molecular O2 interstitial defect in amorphous GaZnO (Ga/Zn = 1/2), at a site beside a void where it rests at charge 0 as a triplet O2 molecule, with O bonded to no metal, and O bonded to Zn at 2.49 Å / HSE06 (relaxed in HSE06) (remark: a learned potential made the glass; not checked against measurements, and a related check on crystals missed; one site in one model) / transition level below conduction band (0/-2): 0.68 eV / transition level below conduction band (0/-1): 0.72 eV / transition level below conduction band (-1/-2): 0.63 eV
molecular O2 interstitial defect in amorphous InGaO (In/Ga = 2/1), at a site beside a void where it rests at charge 0 as a triplet O2 molecule, with O bonded to In at 2.33 Å, In at 2.52 Å, and O bonded to In at 2.64 Å, In at 2.65 Å / HSE06 (remark: a learned potential made the glass; not checked against measurements, and a related check on crystals missed; one site in one model) / transition level below conduction band (-1/-2): 0.81 eV
Cl on O's site in amorphous Ga-Zn oxide (Ga:Zn = 1:1), at an O site originally bonded to Ga at 1.85 Å, Ga at 1.89 Å, Zn at 1.97 Å / HSE06 (remark: a learned potential made the glass; not checked against measurements; one site in one model; one of its charges may have a lower form; includes a lasting rearrangement of the glass) / transition level below conduction band (+1/-1): -0.29 eV
interstitial O in amorphous InGaZnO4 (cooled at 3 K/ps), at a site where it rests at charge 0 as a peroxide ion, with O bonded to Ga at 2.01 Å, In at 2.19 Å, In at 2.30 Å, and O bonded to Zn at 1.96 Å, In at 2.42 Å / DD-PBE0 (remark: a learned potential made the glass; not checked against measurements, and a related check on crystals missed; one site in one model) / transition level below conduction band (0/-2): 1.28 eV / transition level above valence band (0/-2): 2.30 eV